crystal, space group, method, result
orthorhombic InSbS3, Pnma, r2SCAN+rVV10, interchain binding energy 490 meV/Å; binding energy per unit chain length with the dispersion term omitted 272 meV/Å
triclinic HgB3O5, P-1, r2SCAN+rVV10, interchain binding energy 380 meV/Å
WICl, P-1, r2SCAN+rVV10, interchain binding energy 244 meV/Å